Simulation summary

## Cs2Th(AsO4)2 (No. 141), Ge_As center
the study of a defect (r2SCAN, against HSE06's band edges, with one trapped carrier's self-interaction removed) results
acceptor-related photoluminescence band maximum ħω_max: 2.07 eV
ΔHf of the defect at EF = E_VBM + Eg/2 in its most favorable growth limit: 0.95 eV